Calculations on one Sr atom on free-standing monolayer 1H-MoSe2 with one Mo vacancy with HSE06+rVV10 on r2SCAN+rVV10 geometries (remark: not checked against measurements; leaving the opening costs more) yield an out-of-plane migration barrier through the layer, starting at the deepest site of 1.72 eV.
Calculations on single Pd atom on freestanding GaS monolayer with one S vacancy in the top S layer with RPBE on r2SCAN+rVV10 geometries (remark: not checked against measurements) yield an out-of-plane migration barrier through the layer, starting at the deepest site of 3.04 eV.
With rev-vdW-DF2 on r2SCAN+rVV10 geometries, we obtain for single Hf atom on freestanding GaSe monolayer with one Se vacancy in the top Se layer (remark: not checked against measurements; the highest hop lies on one face, not in the crossing; assumes that the spin changes freely; leaving the opening costs more; a lower state that displaces an atom of the sheet isn't counted) an out-of-plane migration barrier through the layer, starting at the deepest site of 2.35 eV.